rSCAN predicts that HgSe2 in Pa-3 has a density of states within about 0.4 eV of the Fermi level of 0.168 states/eV per atom. PBE gives Cs2TiCl6 in Fm-3m (at 1.5 GPa) (remark: without LO-TO splitting) a highest zone-center phonon frequency of 320 cm⁻¹. PBEsol gives In6SbAs5 in P3m1 a calculated band gap of 0.00 eV. LDA gives V2SSe2 in P-3m1 (at 2 GPa) (remark: doubtful) a density of states within about 0.2 eV of the Fermi level of 1.244 states/eV per atom and a spin polarisation near the Fermi level of 1.59 %. PBE+D3(BJ) gives BiSbSe2Te in R3m a lowest optical phonon at the zone centre (negative if imaginary) of 50.10 cm⁻¹. PBEsol predicts that Sn2Cu in Fm-3m has a density of 7.649 g/cm³, a mean distance to the nearest neighbour of 2.769 Å, a lattice constant a of 6.394 Å and a mean distance from the Sn site to its 4 nearest neighbours of 2.769 Å. r2SCAN gives LaYLu2O6 in Pm (-2% uniaxial strain along [100]) a lattice constant a of 5.745 Å, a lattice constant b of 3.653 Å, a lattice constant c of 6.574 Å, a density of 8.111 g/cm³, a mean distance to the nearest neighbour of 2.240 Å and a shortest distance from Lu to its first shell of neighbours of 2.118 Å. r2SCAN gives In2O in Pn-3m a density of states within about 0.2 eV of the Fermi level of 0.412 states/eV per atom, an elastic constant C11 of 86.70 GPa, an elastic constant C12 of 49.48 GPa and an elastic constant C44 of -6.13 GPa.